Relaxed structures from a DFT study of Mo on W's site next to a vacancy of S in WS2 (P63/mmc); 2H polytype, at the measured lattice

They can include metastable forms, forms that only their symmetry keeps from distorting, and reference structures, such as a clean host or a free molecule. Many lattices were held, and may come from another functional. Learned potentials proposed many of the starting structures, and made any amorphous part.

A supercell with the defect (1 Mo, 79 S and 39 W atoms), relaxed in r2SCAN:
119
Lattice="6.306 -10.9223 0 3.153 0 12.323 -11.0355 -8.1917 0" pbc="T T T"
S -3.154 -18.203 1.512
S -4.731 -15.473 1.516
S -1.577 -15.473 1.514
S -6.307 -12.744 1.515
S -3.154 -12.744 1.514
S 0 -12.743 1.516
S 3.152 -12.743 1.519
S -7.882 -10.014 1.512
S -4.731 -10.013 1.513
S -1.577 -10.013 1.514
S 1.576 -10.012 1.517
S 4.728 -10.012 1.518
S -6.306 -7.282 1.513
S -3.153 -7.282 1.515
S 0 -7.281 1.516
S 3.153 -7.282 1.517
S -4.729 -4.551 1.516
S -1.577 -4.552 1.517
S 1.576 -4.552 1.515
S -0.002 -1.822 1.515
W -4.729 -17.294 3.082
W -1.577 -17.295 3.08
W -6.306 -14.563 3.083
W -3.153 -14.564 3.082
W 0 -14.564 3.082
W -7.883 -11.831 3.081
W -4.73 -11.833 3.081
W -1.577 -11.833 3.081
W 1.577 -11.833 3.084
W 4.731 -11.833 3.084
W -9.459 -9.102 3.077
W -6.307 -9.102 3.08
W -3.154 -9.102 3.081
W 0 -9.102 3.082
W 3.153 -9.102 3.084
W -4.73 -6.372 3.081
W -1.576 -6.372 3.083
W 1.576 -6.371 3.083
W -3.153 -3.641 3.084
W 0.001 -3.64 3.083
S -3.152 -18.209 4.647
S -4.729 -15.475 4.649
S -1.577 -15.476 4.648
S -6.307 -12.741 4.649
S -3.153 -12.743 4.647
S -0.001 -12.744 4.648
S -7.886 -10.01 4.647
S -4.732 -10.012 4.647
S -1.577 -10.012 4.647
S 1.576 -10.012 4.65
S -6.307 -7.283 4.647
S -3.154 -7.282 4.648
S 0 -7.282 4.649
S -4.73 -4.553 4.649
S 1.577 -4.549 4.65
S 0.005 -1.818 4.649
S 3.155 -12.743 4.651
S 4.731 -10.013 4.65
S 3.153 -7.281 4.65
S -1.575 -4.551 4.65
S -1.618 -17.373 7.688
S -3.153 -14.576 7.652
S -0.003 -14.58 7.656
S 3.165 -14.561 7.661
S -4.739 -11.827 7.653
S -1.572 -11.832 7.652
S 1.597 -11.833 7.66
S 4.814 -11.828 7.692
S 6.344 -9.172 7.689
S -6.38 -9.099 7.684
S -3.163 -9.096 7.658
S 0.01 -9.095 7.664
S 3.178 -9.109 7.678
S -4.747 -6.383 7.671
S -1.566 -6.355 7.665
S 4.73 -6.374 7.661
S 1.585 -6.348 7.679
S 0.051 -3.565 7.695
S 3.117 -3.581 7.686
W -1.584 -15.492 9.222
W 1.577 -15.476 9.224
W -3.153 -12.745 9.214
W 0.006 -12.749 9.217
W 3.174 -12.744 9.228
W -4.746 -10.009 9.222
W -1.577 -10.011 9.219
W 1.585 -10.014 9.23
W -6.326 -7.302 9.247
W -3.151 -7.277 9.225
W 0.005 -7.273 9.231
W 3.162 -7.279 9.234
W 6.315 -7.292 9.224
W -1.562 -4.533 9.23
W 4.724 -4.541 9.223
W 7.878 -10.083 9.29
W 4.757 -10.024 9.255
W 1.589 -4.521 9.253
W 0.063 -1.778 9.294
Mo 3.095 -1.786 9.28
S -1.597 -17.301 10.816
S -3.149 -14.564 10.782
S -0.004 -14.569 10.784
S 3.157 -14.562 10.79
S -4.727 -11.831 10.782
S -1.574 -11.836 10.78
S 1.583 -11.84 10.788
S 4.746 -11.849 10.822
S -6.318 -9.12 10.812
S -3.156 -9.103 10.785
S 0 -9.103 10.79
S 3.159 -9.102 10.802
S 6.332 -9.1 10.82
S -4.729 -6.372 10.794
S -1.573 -6.361 10.793
S 1.583 -6.367 10.801
S 4.742 -6.366 10.79
S 0.002 -3.614 10.821
S 3.17 -3.618 10.814
S 1.583 -0.909 10.883
